Simulation summary

PBEsol predicts that nitrogen substituting for oxygen (N_O) (site 3 of 3) in barium manganite (R3m) (1 in 18) has a total spin moment ms of the cell of 5 Bohr magnetons and a largest local magnetic moment (spin contribution) of 2.350 Bohr magnetons. r2SCAN predicts that In3AlSb4 (C2/m) has a formation enthalpy of -0.03 eV per atom. PBEsol predicts that the (110) surface plane of Zr4NbPd3 (P4/mmm) (4.8 Å film) has a calculated band gap of 0.00 eV. HISS gives Rb3Li2I5 (Immm) a calculated band gap of 4.82 eV.